gaseous Au(PH3) (name: (phosphine)gold) was studied in binary-encounter-Bethe (BEB) theory on Hartree-Fock orbitals with an ωB97M-V threshold (remark: not checked against measurements; Hartree-Fock's electronic state may differ from DFT's), where its total electron ionization (EI) cross-section maximum equals 10.9 Å² and its electron energy at the ionization cross section maximum equals 66 eV.
Within ωB97X-D3(BJ), the protolytic elimination of HCl from SiCl4 + N2H4 to form SiCl3NHNH2 in the gas phase is found to have an activation entropy at 298 K and 1 bar relative to the separated reactants on the singlet surface of -154.3 J/(mol K) and a zero-point energy correction to the activation enthalpy from separated reactants (singlet pathway) of 3.2 kJ mol⁻¹.
Within HSE06 (partly with r2SCAN force constants) + T-matrix and Boltzmann transport, interstitial As in β-Si3N4 [P63/m] (charge +2, 1 unpaired electron, no free-carrier scattering, 1e20 defects/cm³) (remark: the same calculation in r2SCAN missed its lab check on dopants that give free carriers; the defect's scattering is probably a little low; leaves out scattering by the defect's spin or reorientation; this method makes the pure crystal's conductivity far too high; rough, as an atom is too loosely held to be harmonic) is found to have a defect contribution to the mean phonon scattering rate at 2 THz of 3.6 ns⁻¹, a defect contribution to the mean phonon scattering rate at 3 THz of 7.1 ns⁻¹, a defect contribution to the mean phonon scattering rate at 4 THz of 6.9 ns⁻¹, a defect contribution to the mean phonon scattering rate at 6 THz of 43 ns⁻¹, a defect contribution to the mean phonon scattering rate at 8 THz of 70 ns⁻¹ and a defect contribution to the mean phonon scattering rate at 12 THz of 79 ns⁻¹.
YCuP2 [P4/nmm] (r2SCAN structure) was studied in r2SCAN + Boltzmann transport with a constant relaxation time (remark: this method missed its lab check on Hall coefficients for a constant mean free path; the mean Hall coefficient's sign depends on the scattering that is assumed; so anisotropic that a polycrystal's value can lie far from the mean; numerically unsure, as it hardly conducts in one direction), where its ordinary Hall coefficient R0 at 295 K in a weak field parallel to a (negative for electron-like carriers) equals -5.89 ×10⁻¹⁰ m³/C, its low-field ordinary Hall coefficient RH at 295 K for B ∥ c equals 0.717 ×10⁻¹⁰ m³/C and its 295 K ordinary Hall coeff. (low field, avg. over directions, − for electrons, + for holes) equals -3.69 ×10⁻¹⁰ m³/C.
A Ga atom (bonded to 6 O; to 5 O without the defect; 3.89 Å from the defect) at an O vacancy holding one H (charge -1; as H on metal; the missing O was bonded to 3 Ga; nearest metals Ga at 1.7 Å, Ga at 1.9 Å, Ga at 2.3 Å, Ga at 3.4 Å and Ga at 3.6 Å) in amorphous Ga2O3 was studied in r2SCAN (remark: not checked against measurements; a learned potential made the glass; metals trap two of the electrons, and in HSE06 such forms are almost never as stable as charge +1; without the cell's charged background, about 0.2 eV higher per unit of positive charge; with the core hole its sign may differ), where its Ga 1s binding energy shift without final-state effects, relative to the Ga average in the defect-free film equals -0.41 eV and its change in the atom's initial-state Ga 1s binding energy on introducing the defect equals -0.29 eV.
Within ωB97X-D3(BJ), the gas-phase addition of H2O to MoO2I2 to form MoO(OH)2I2 is found to have a molar reaction entropy ΔrS at T = 298 K and p = 1 bar of -147.9 J/(mol K) and a ZPE contribution to the enthalpy of reaction of 7.8 kJ mol⁻¹.
Within r2SCAN, an ordered alloy with germanium at a site fraction x = 1/8 on the aluminum sublattice of AlN [#186] (wurtzite structure, neutral Al7GeN8 cell of symmetry P3m1, in tension along [0001], other stresses relaxed) (remark: run without spin, though a magnetic state lies lower at the highest stress) is found to have a strain energy at 13.8% tensile strain of 159.2 meV/atom, a strain energy at 14.4% tensile strain of 171.7 meV/atom and a strain energy at 14.7% tensile strain of 173.2 meV/atom.
an O vacancy near the interface of SiO2 on the polar faces of GaN (1.2 Å into the amorphous SiO2 from interface 1, the Ga face, (0001), of GaN against SiO2, at a site bonded to 1 Ga + 1 Si) was studied in r2SCAN (remark: one site in one model; the same calculation in HSE06 missed its lab check), where its (+2/0) charge transition level above the VBM of GaN equals 1.67 eV.
Within LAK on r2SCAN geometries, 4H-SiC (P63mc) at a substitutional N doping level of 7.6×10²⁰/cm³ (1.56% of C lattice sites) (periodic array of neutral dopants, site beside 4 Si (quasi-cubic), at the undoped r2SCAN lattice, site symmetry 3m, no spin-orbit coupling) (remark: the same calculation in HSE06 missed its lab check; another form is close in energy, and other methods may prefer it) is found to have a calculated shift in bandgap energy from the undoped to the doped crystal (host-like band edges) of -0.067 eV.
One Kr atom in glassy SiO2 of low density (at one cell's bottleneck, in a ring of 8 Si and 8 O atoms, centred 2.72 Å from the nearest atom of the undisturbed glass, closest contact Kr to O 2.95 Å) was studied in transition-state theory on r2SCAN+rVV10 (remark: not checked against measurements; the glass is a bond-switching model; uncertain by an order of magnitude or more; a real film may be far more permeable), where its log₁₀[P/(mol m⁻¹ s⁻¹ Pa⁻¹)] (that cell, dilute gas, 200 °C) equals -15.6, its log₁₀[P/(mol m⁻¹ s⁻¹ Pa⁻¹)] (that cell, dilute gas, 400 °C) equals -15.1 and its log₁₀[P/(mol m⁻¹ s⁻¹ Pa⁻¹)] (that cell, dilute gas, 900 °C) equals -14.6.
Within r2SCAN, S on the Sc sublattice at the Σ3 (112)[1-10] symmetric tilt GB of Cu3Au-structured Al3Sc (one solute atom per 1.64 nm²) (remark: not checked against measurements) is found to have an E_seg at the most stable segregation site, relative to a substitutional site in bulk Al3Sc (negative if bound) of -1.98 eV.
SiCl3F adsorbed on Ru/Si-terminated CsCl-type RuSi(110) was studied in rev-vdW-DF2, where its change in zero-point energy upon adsorption equals 0.02 eV, its Bader charge on the adsorbate (net) equals -0.04 e, its Δφ on adsorption at 0.97 nm² per adsorbate equals -0.14 eV and its highest harmonic vibrational frequency of the adsorbate equals 901 cm^-1.